Computed values

gallium nitride (GaN), nearest-neighbor Ca_Ga–Ge_Ga pair, charge +1, spin 1/2, about C1 symmetry, nucleus: Ga with 4 N at 1.93 to 1.95 Å, 3.37 Å from the atom with the most spin | DD-PBE0 on HSE06 geometries (remark: the isotropic part lacks core polarization) | Fermi contact term for ⁶⁹Ga -12.2 MHz | anisotropic part (A∥ − a_iso)/2 of the ⁶⁹Ga hyperfine interaction 0.52 MHz